Simulation summary

We ran r2SCAN on rhombohedral boron nitride and found that its mean electron effective mass is 0.50 m_e.
We ran HSE06 on Al<sub>3</sub>NbRu<sub>4</sub> in Cmmm, #65 (+0.8% (100) biaxial strain) and found that its density of states within about 0.2 eV of the Fermi level is 0.251 states/eV per atom, its energy relative to the unstrained cell is 2.751 meV/atom and its mean in-plane stress, positive in tension is 3.899 GPa.
We ran PBEsol on AuCuIn<sub>2</sub> in P3m1, #156 (remark: doubtful) and found that its mean Fermi velocity is 8.224 10⁵ m/s.
We ran r2SCAN on B<sub>4</sub>Ta<sub>3</sub>W in Cm, #8 (ordered Cm structure) and found that its calculated band gap is 0.00 eV.
We ran r2SCAN+D3(BJ) on C<sub>14</sub>H<sub>8</sub>Fe<sub>2</sub>N<sub>6</sub>O<sub>4</sub>S<sub>4</sub> in P-1, #2 (pressurized to 2 GPa) and found that its largest spin moment on one atom is 1.964 μB.
When Al<sub>4</sub>InN<sub>7</sub>Sc<sub>2</sub> in R3m, #160 (+1% (0001) biaxial strain) is calculated with GW (G₀W₀@HSE06), the calculated smallest direct gap is 3.045 eV.
When BaSbTe2F in P21/c is calculated with r2SCAN+D3(BJ)-ATM, the hole mass (harmonic mean over directions) is 0.505 m_e.
We ran HSE06 on Na2MnF6 in P-31m (spins alternating (10-10) planes) and found that its volume is 12.6 Å³/atom.
We ran r2SCAN on InS<sub>2</sub>Y in Cmme, #67 and found that its volume is 22.8 Å³/atom.
We ran rev-vdW-DF2 on SbS2 in C2/m (-1.5% biaxial strain in the (001) plane) and found that its mean electron effective mass is 0.41 m_e.
We ran SCAN+rVV10 on AlAu<sub>4</sub>Zn<sub>2</sub> in I4/mmm, #139 (+0.8% (001) biaxial strain) and found that its density of states within about 0.2 eV of the Fermi level is 0.282 states/eV per atom.
When HfSiO4 in I41/amd (+0.75% uniaxial strain along [110]) is calculated with r2SCAN (remark: doubtful), the mean electron effective mass is 2.52 m_e.
When Ge<sub>5</sub>MgSe<sub>4</sub>Te<sub>2</sub> in Pmm2, #25 is calculated with PBEsol, the reflectance at 589 nm is 53.99 %, the refractive index at 589 nm is 3.863, the extinction coefficient at 589 nm is 3.153, the refractive index at 193 nm is 0.907 and the extinction coefficient at 193 nm is 2.247.
When O<sub>9</sub>Pb<sub>3</sub>RuTiZr in Amm2, #38 (+1.2% (100) biaxial strain) is calculated with HSE06, the net magnetic moment is 0.13 μB/atom.
We ran LDA on FeIr<sub>3</sub> in Pm-3m, #221 (remark: not the ground state; doubtful) and found that its density of states within about 0.2 eV of the Fermi level is 1.067 states/eV per atom, its mean Fermi velocity is 5.345 10⁵ m/s, its shear modulus (Hill average) is 257.1 GPa, its Young's modulus (Hill average) is 631.7 GPa, its elastic constant C11 is 651.5 GPa and its elastic constant C12 is 256.2 GPa.
We ran MGGAC on Si3Ge7 in I-4m2 (+2.4% uniaxial strain along [100]) and found that its calculated band gap is 0.77 eV.
We ran PBEsol on H<sub>4</sub>PtSr in Immm, #71 (under +1.12% shear between [001] and [100]) and found that its hole mass (harmonic mean over directions) is 0.422 m_e, its energy relative to the unstrained cell is 0.069 meV/atom and its shear stress is 0.165 GPa.
We ran HSE06+D3 on C<sub>7</sub>H<sub>5</sub>BrO<sub>2</sub> in P2<sub>1</sub>, #4 and found that its calculated band gap is 3.27 eV.
We ran evGW@r2SCAN on Al<sub>2</sub>O<sub>5</sub>Si in Pnnm, #58 (pressurized to 8 GPa) and found that its calculated smallest direct gap is 8.668 eV and its median energy of the optical transitions is 17.45 eV. In experiments on Al2O5Si (andalusite, Pnnm) at ambient pressure, the band gap is 9.2 eV (300 K, normal-incidence specular reflectance).
When TaW<sub>4</sub> in I4/m, #87 is calculated with vdW-DF-cx, the formation energy is -0.08 eV/atom.
When BaBiSr in I4/mmm, #139 is calculated with PET-OMat-S (machine-learned potential) (remark: without LO-TO splitting), the highest zone-center phonon frequency is 110 cm-1.
We ran r2SCAN on MgV2ZrO6 in R3 (no spin) and found that its calculated band gap is 0.00 eV.
We ran r2SCAN on Ag<sub>2</sub>F<sub>8</sub>RhSr in I-4m2, #119 (pressurized to 4 GPa) and found that its density of states within about 0.4 eV of the Fermi level is 0.377 states/eV per atom, its spin polarisation near the Fermi level is 86.65 % and its largest spin moment on one atom is 1.014 μB.
We ran revTPSS on InLu<sub>2</sub>NSc in P4/mmm, #123 and found that its volume is 17.7 Å³/atom.
When Cd6SSe4Te in P3m1 is calculated with MACE-MPA-0 (machine-learned potential), the bulk modulus is 39 GPa.
We ran HSE06 on Co6PtNi in C2/m (-2.4% uniaxial strain along [100]) and found that its density of states within about 0.2 eV of the Fermi level is 0.343 states/eV per atom, its spin polarisation near the Fermi level is -44.66 % and its largest spin moment on one atom is 2.133 μB.
When Zn3HgSSe3 in Pm is calculated with M06-HF, the calculated band gap is 6.69 eV.
We ran HSE06 on B<sub>2</sub>GeMgO<sub>6</sub> in R-3, #148 (under +4.5% shear between [1-100] and [0001]) and found that its calculated band gap is 6.62 eV.
When IrRhV<sub>2</sub> in Cmmm, #65 (under +5.4% shear between [100] and [001]) is calculated with v2-sregTM, the density of states within about 0.2 eV of the Fermi level is 0.647 states/eV per atom.
When InSb3STe5 in Cm is calculated with optB88-vdW, the formation energy is -0.20 eV/atom.
We ran optB88-vdW on AlC<sub>2</sub>Nb<sub>6</sub>Sn in Fm-3m, #225 (remark: doubtful: it includes the strain energy of another functional's geometry) and found that its formation energy is -0.13 eV/atom.
We ran PBEsol on ordered Hf<sub>0.75</sub>Ti<sub>0.25</sub>O<sub>2</sub> in I-42m, #121 and found that its volume is 10.8 Å³/atom.